DFT results

| Compound | System | Functional | Shortest Ir-C distance to the leaving ligand in the reactant [Å] | Longest Ir-C distance to the leaving ligand in the reactant [Å] | Total Wiberg-Mayer bond order to the leaving ligand | Bader charge on the leaving ligand in the reactant [e] | Electronic dissociation energy to unrelaxed fragments [kJ/mol] |
|---|---|---|---|---|---|---|---|
| gas-phase reaction Ir(C5Me5)(cod) → Ir(cod) + C5Me5 | cod: 1,5-cyclooctadiene | PBE0-D3(BJ) | 2.184 | 2.261 | 1.21 | -0.17 | 529 |